Simulation summary

Compound	Space group	Theory	Result
monoclinic Sr2CmRuO6	P21/c	r2SCAN	mean atoms-in-molecules (AIM) charge on Sr 1.62 e; mean net atomic charge of curium from Bader analysis 2.08 e; mean atoms-in-molecules (AIM) charge on Ru 2.10 e; mean atoms-in-molecules (AIM) charge on O -1.24 e
K2Mg2PoO6	C2/m	r2SCAN	electron effective mass along b 0.63 m0; effective mass of electrons at an angle of 7° to the crystallographic a axis 0.65 m0; conduction-band effective mass at 7° from the normal to the (001) plane 1.2 m0
monoclinic Cu2TiS3	C2/m	r2SCAN	⟨V_Bader⟩(Cu) 12.5 Å³; ⟨V_Bader⟩(Ti) 9.2 Å³; ⟨V_Bader⟩(S) 22.9 Å³
Fe2Ni	Immm	r2SCAN	principal EFG component Vzz at the Fe site 0.30 ×10²¹ V/m²; Fe quadrupolar asymmetry parameter ηQ 0.10; principal EFG component Vzz at the Ni site -4.40 ×10²¹ V/m²; Ni quadrupolar asymmetry parameter ηQ 0.79; magnitude of e²qQ/h at the Ni site 17.2 MHz; position of the highest-frequency peak in the nickel NQR spectrum 9.47 MHz